First-principles data

Q: What does r2SCAN+rVV10 with HSE06 band edges give for a vertical MoSi2N4/PtSe2 heterostructure of monolayers?
A: The CBO (MoSi2N4 − PtSe2) is 0.503 eV.

Q: What does r2SCAN+rVV10 with HSE06 band edges give for MgAl2Se4 on WSi2N4?
A: The CBO (MgAl2Se4 − WSi2N4) is -0.289 eV.

Task: estimate the r2SCAN+rVV10 with HSE06 band edges result for a vertical GaS/WSeTe heterostructure of monolayers.
Answer: CBO (GaS − WSeTe) -0.351 eV

Task: estimate the r2SCAN+rVV10 with HSE06 band edges result for a vertical MoTeS/MoTe2 heterostructure of monolayers.
Answer: CBO (MoTeS − MoTe2) -0.885 eV